Calculated properties

Task: estimate the PET-OMAD-S (machine-learned potential) result for ordered Sr2As0.5P0.5 (#63).
Answer: bulk modulus 32 GPa

Q: What does PET-OMat-S (machine-learned potential) give for Nb4CN3 (Cmm2)?
A: The bulk modulus is 298 GPa.

Q: What does HSE12 give for LaYBi2 (R-3m)?
A: The bulk modulus is 55 GPa.

Q: What does PET-OMAD-S (machine-learned potential) give for Sn3Ge3Si2 (R3m)?
A: The bulk modulus is 55 GPa.

Q: What does HSE06 hybrid DFT give for Zr2CrAu (#225) (remark: doubtful: a missing or small moment may come from starting with too little spin, or none)?
A: The bulk modulus is 147 GPa.

Task: estimate the PET-OMat-S (machine-learned potential) result for FeCo3Ni2 (#10).
Answer: bulk modulus 175 GPa

Q: What does DFT (PBEsol) give for Cs4Sr4P2BiAs (#107)?
A: The bulk modulus is 18 GPa.

Task: estimate the DFT (PBEsol) result for Fr2NaScBr2Cl4 (#139).
Answer: bulk modulus 20 GPa

Q: What does DFT (PBEsol) give for TaAu5 (#12)?
A: The bulk modulus is 178 GPa.

Q: What does SevenNet-0 (machine-learned potential) give for MoCoPt2 (#63)?
A: The bulk modulus is 228 GPa.

Q: What does DFT (PBEsol) give for LiBaScSb2 (I-4m2)?
A: The bulk modulus is 37 GPa.

Task: estimate the DFT (PBEsol) result for ordered Na0.5Li0.5ScTe2 (#82).
Answer: bulk modulus 22 GPa

Q: What does HSE06 hybrid DFT give for CaTiPt2Al (#119)?
A: The bulk modulus is 115 GPa.

Task: estimate the HSE12s result for WAlB4 (P6/mmm).
Answer: bulk modulus 259 GPa

Q: What does r²SCAN+D3(BJ) give for GeSbSe3 (#148)?
A: The bulk modulus is 29 GPa.

Task: estimate the DFT (PBEsol) result for CoCuAg8 (#65) (remark: not the ground state).
Answer: bulk modulus 128 GPa